Ir3Hf2Yb (space group #123)
functional: r2SCAN
mean atomic volume: 18 Å^3/atom